Simulation summary

At the r2SCAN level, Ni3Sn-type La3Al shows a current spin polarisation (positive for majority spin) of 0.0 %. At the r2SCAN level, thorium platinum silicide (ThPt2Si2) (No. 129) shows a current spin polarisation (positive for majority spin) of 0.0 %, a lowest Drude plasma frequency in any crystal direction of 2.27 eV, a largest plasma energy ħω_p along any direction of 4.71 eV, a ρ_0λ of 19.0 10⁻¹⁶ Ω m², a ρ × λ (best axis) of 14.1 10⁻¹⁶ Ω m² and a resistivity × electron MFP, worst axis of 62.4 10⁻¹⁶ Ω m².